Computed values

Task: estimate the rev-vdW-DF2 result for an adlayer of chd on Ir(100) (1.86 nm² cell, chd: 1,3-cyclohexadiene).
Answer: work function for an areal density of 0.5 adsorbates per nm² 5.22 eV, layer-averaged Bader charge of the adsorbates at a surface density of 0.5 nm⁻² -0.11 e, work function for an areal density of 1.1 adsorbates per nm² 4.79 eV, layer-averaged Bader charge of the adsorbates at a surface density of 1.1 nm⁻² -0.17 e, work function for an areal density of 1.6 adsorbates per nm² 4.48 eV and layer-averaged Bader charge of the adsorbates at a surface density of 1.6 nm⁻² -0.22 e